* ZnSn4(110) (No. 68), 11.3 Å slab: SG4 (remark: doubtful: it includes the strain energy of another functional's geometry) surface energy 0.55 J/m^2
* V2CS (R-3m), P substituting for S, 1 in 7: DFT-r2SCAN average DOS within approximately ±0.4 eV of the Fermi level 0.640 states/eV per atom
* 3R-CuGaO2, substitutional Rh on the Cu site, x_Rh = 7.69%: DFT-HSE06 calculated occupied-unoccupied gap 1.365 eV
* Fe2Si (No. 164), substitutional vanadium on the Fe site (next to 2 Fe and 6 Si), 1 in every 24 substituted: EV93 average DOS within approximately ±0.4 eV of the Fermi level 0.628 states/eV per atom, spin polarisation of the electronic states near the Fermi level 26.34 %, total magnetic moment per cell 25.49 μB, largest local magnetic moment (spin contribution) 2.619 μB
* Ba3SnN (No. 194), neutral vacant Ba site, 30 atoms/cell: DFT-HSE06 average DOS within approximately ±0.4 eV of the Fermi level 0.794 states/eV per atom
* ScTiGe4(010) (No. 38), 5.6 Å slab: DFT-r2SCAN calculated VBM–CBM gap 0.00 eV
* VPt3S8 (No. 164): DFT-HSE06 average DOS within approximately ±0.4 eV of the Fermi level 0.089 states/eV per atom, spin polarisation of the electronic states near the Fermi level 42.68 %, largest local magnetic moment (spin contribution) 1.205 μB
* Ba2SiSe4 (No. 40), substitutional B on the Si site, 1 in every 4 substituted: PBEsol+D3(BJ) calculated largest spacing between adjacent energy levels near the Fermi level 2.156 eV, calculated occupied-unoccupied gap 0.000 eV